| Compound | Space group | Functional | ΔH_f [eV/atom] |
|---|---|---|---|
| orthorhombic Ta-Nb-Mo-Pt compound Ta₃NbMo₃Pt | Pmmm, #47 | MACE-MPA-0 (machine-learned potential) | -0.27 |